DFT results

crystal & space group & system & method & electronic density of states near the Fermi level (within about 0.4 eV) [states/eV per atom] \\
\hline
TaNb2WGa2 & P4mm & 1 + 1 superlattice & r2SCAN+rVV10 & 0.617 \\